DFT results

At the GGA-PBEsol level, ScRh2PtB [P4/mmm] shows a formation energy from the elements of -0.80 eV/atom.
At the RPA@r2SCAN level, molybdenum(IV) oxide [Fm-3m] shows a formation energy from the elements of -1.82 eV/atom. Measurements on MoO2 (P21/c) find a formation enthalpy of -588.9 kJ/mol (298 K).
At the r²SCAN level, Ni2RhAl4 [R-3m] shows a formation energy from the elements of -0.78 eV/atom.
According to PBEsol+D3, NaSO4 [P-1] (remark: doubtful: it includes the strain energy of another functional's geometry) has a formation energy from the elements of -1.52 eV/atom.